DFT results

## HfTaN (space group P3m1, #156)
r2SCAN results
volume: 14.2 Å3/atom

## InTa3O9 (space group P2_1/m, #11)
r2SCAN results
volume: 12.1 Å3/atom